DFT results

[PBE+D3(BJ)] Li2ClF (space group P4/mmm), -1.5% uniaxial strain along [100]: energy relative to the unstrained cell = 0.823 meV/atom, uniaxial stress, positive in tension = -1.419 GPa